[r2SCAN] Hf4CoNi (I422): mean spins with what they induce (Co) = 1.07 μB
[r2SCAN+U] K₃Cr(PO₄)₂ (C2/m): mean spins with what they induce (Cr) = 3 μB
[r2SCAN] NiAl₂S₄ (Imma): mean spins with what they induce (Ni) = 1.9 μB
[r2SCAN+U] InCrO₃ (Pnma): mean spins with what they induce (Cr) = 3 μB